First-principles data

When a surface Ti atom (bonded to 5 N, and to F of the adsorbate; 0.1 Å below the adsorbate-free surface's top heavy atom; one of 2 alike) beside intact adsorbed CF3COOH on pristine TiN(100) (coverage 0.86 per nm²) is calculated with r2SCAN ΔSCF on r2SCAN+rVV10 geometries (remark: its lab check passed, but had no case like this; its calibration, in a metal, may not carry over; at best metastable, as a reacted form is lower), the Ti 2p3/2 core-level binding energy relative to E_F (calibrated against one experimental peak) is 454.72 eV.

We ran RPBE ΔSCF on r2SCAN+rVV10 geometries on a surface Ti atom (bonded to 5 Si, and to Cl of the adsorbate; 0.1 Å above the adsorbate-free surface's top heavy atom) beside reacted HCl (split into Cl (on Ti) and H (on Si and Ti)) on pristine C54 TiSi2(001) (coverage 0.64 per nm²) (remark: its lab check passed, but had no case like this; the thin slab distorts; the surface is metastable, as it has a lower form; includes a rearrangement of the slab; its calibration, in a metal, may not carry over; other products may be lower) and found that its Ti 2p3/2 core-level binding energy relative to E_F (calibrated against one experimental peak) is 454.18 eV.